| Formula | Case | Method | Remark | Core-level O 1s binding energy (from the vacuum level, calibrated to one measured line) [eV] | Core-level O 1s binding-energy shift (relative to the substrate's own line) [eV] |
|---|---|---|---|---|---|
| hydroxyl-terminated monoclinic HfO₂ (1̄11) (terminal OH: 2.3 nm⁻², bridging OH: 2.3 nm⁻², H₂O: 2.3 nm⁻²) | surface O atom (bonded to 3 Hf; 1.7 Å below the surface's top heavy atom; one of 6 alike) | HSE06 ΔSCF on r2SCAN+rVV10 geometries | its lab check passed, but had no case like this | 534.39 | -0.34 |